Computed values

HfGa12 [Fm-3m, #225] was studied in HSE06, where its DOS within ~0.4 eV of EF equals 0.300 states/eV per atom. Mg3Zr2TaZn3Sn3 [P-1] (P-1 order with 67% unlike pairs) was studied in r²SCAN, where its DOS within ~0.4 eV of EF equals 0.417 states/eV per atom.